DFT results

Mn7SiO12 (space group I41/acd); optB86b-vdW; calculated min. direct gap 0.17 eV